GGA-PBEsol run on Sn2GeSi5 in P3m1 finished: density of states within about 0.2 eV of the Fermi energy = 0.103 states/eV per atom, modulus of rigidity (Hill average) = 40.15 GPa, Hill Young's modulus EH = 101.3 GPa, C11 = 123.6 GPa, C12 = 51.24 GPa, C13 = 30.97 GPa
GGA-PBEsol run on ScLa4 in R-3m, external pressure of 0.5 GPa finished: density of states within about 0.2 eV of the Fermi energy = 1.671 states/eV per atom